{"formula": "Sr2TbRuO6", "sg": "#14", "xc": "r2SCAN", "mass density [g cm⁻³]": 6.40, "energy above the convex hull of competing phases [meV per atom]": -20}
{"formula": "Tl5OsO6", "sg": "C2/m", "xc": "r2SCAN", "formation energy from the elements [eV per atom]": -0.90}
{"formula": "NbVC2", "sg": "#166", "xc": "r2SCAN", "V/N [Å3/atom]": 10.1}
{"formula": "Ba2SeI2", "sg": "#166", "xc": "r2SCAN+rVV10", "mass density [g cm⁻³]": 4.56, "energy above the convex hull of competing phases [meV per atom]": 81, "atomization energy per atom [eV per atom]": 4.15}